Compound; System; Theory; Remark; Result
CF2 on the bare titanium (0001) surface; coverage 0.84 per nm², intact; r²SCAN+rVV10; "the slab's magnetism is unchecked; the slab's magnetism is probably much exaggerated; at best metastable, as a reacted form is lower in r2SCAN+rVV10"; "work function change on adsorption 0.16 eV; magnitude of the adsorbate's Hirshfeld spin moment 0.13 μB"
CH3N adsorbed on Si/Ti-terminated Ti5Si3(0001); -; rev-vdW-DF2; the program warned about an electronic state; "work function change on adsorption (one adsorbate per 1.44 nm²) -0.32 eV; highest harmonic wavenumber of the adsorbate 2980 cm-1"
Si2H6 on the bare molybdenum (110) surface; coverage 0.89 per nm², intact; r²SCAN+rVV10; "partly dissociated, with a bond stretched by over 18%; at best metastable, as a reacted form is lower in r2SCAN+rVV10"; work function change on adsorption -0.24 eV
ZrCl4 on the bare aluminum (111) surface; coverage 0.91 per nm², intact; r²SCAN+rVV10; -; work function change on adsorption 0.84 eV
Al(iPr-amd)I adsorbed on Al-terminated θ-CuAl2(001); iPr-amd: N,N'-diisopropylacetamidinate; rev-vdW-DF2; -; "work function change on adsorption (one adsorbate per 1.83 nm²) -0.05 eV; highest harmonic wavenumber of the adsorbate 3059 cm-1"
Si2H6 adsorbed on the W(110)(2×1)-O surface with O in threefold hollows at 1/2 ML; coverage 0.88 per nm², intact; r²SCAN+rVV10; at best metastable, as a reacted form is lower in r2SCAN+rVV10; work function change on adsorption -0.47 eV